Calculated properties

ScZr3Co2 in Cmme, (001) face / the study of a molecule's splitting in DFT (r²SCAN, on a path from the gas that only a learned potential relaxed) (remark: on the Zr side of (001)) / r2SCAN E_act for surface dissociation of H2 (gas-phase initial state) 0 eV
Y2PtZn in P2_1/m, H_i / r2SCAN meta-GGA / binding energy for single-H insertion 0.45 eV / relaxation volume of one H interstitial -0.4 Å^3 / change in total magnetic moment of the cell on adding one H atom 0.00 μB
ZnAlSbTe in P3m1, (11-21) face / r²SCAN+rVV10 (remark: may be polar) / surface energy per unit area 0.7 J/m²
PdZnIn in Cmcm, (130) surface / r2SCAN meta-GGA / surface energy per unit area 0.9 J/m²
Zr2Zn2Al in I4/mmm / r2SCAN meta-GGA / volume per atom 18 Å³ per atom
Al3BC3 in P6_3/mmc / r2SCAN meta-GGA / ρ 2.68 g/cm^3 / energy relative to the most stable decomposition products 6 meV/atom / energy of cohesion 5.91 eV atom⁻¹; vs measured: Al3BC3 (phase not stated): density = 2.58 g/cm³ (ceramic)
PtIn7As8S32 in C2 / r²SCAN+rVV10 / enthalpy of formation -0.3 eV atom⁻¹
Ca2Fe7O11 in C2/m / r²SCAN+U / ρ 5.03 g/cm^3 / energy relative to the most stable decomposition products 13 meV/atom
ThCu2P2 in P-3m1 / HSE06 hybrid DFT / calculated bandgap 0.4 eV
orthorhombic calcium titanium trioxide in Pnma / r2SCAN meta-GGA / self-trapped hole level depth 1.44 eV / self-trapping energy EST of a hole 0.49 eV / O-site self-trapped hole (STH) level above the valence band edge 1.44 eV
chalcopyrite BeSnAs2 / HSE06 hybrid DFT / calculated direct band gap 1.51 eV / calculated Eg (with SOC) 1.20 eV
Zr4PtCu in I422 / DFT (PBEsol) / net magnetization 0.0 μB/atom
Au32SeS15 in P-43m, (111) surface / r2SCAN meta-GGA / surface energy per unit area 0.6 J/m²
ordered In1.5Al0.5O3 in R-3 / r2SCAN meta-GGA / ρ 6.57 g/cm^3 / energy relative to the most stable decomposition products 25 meV/atom / energy of cohesion 4.96 eV atom⁻¹
SiAs2Se4 in R-3m / the study of doping limits (r²SCAN+rVV10, against HSE06's band edges) / n-type doping limit (E_CBM − EF) 1.755 eV / lowest Fermi level attainable by p-type doping, referenced to the VBM 1.56 eV
ScNbP in Pnma, N_i / r2SCAN meta-GGA / binding energy for single-N insertion 0.74 eV / relaxation volume of one N interstitial 8.8 Å^3 / change in total magnetic moment of the cell on adding one N atom 0.00 μB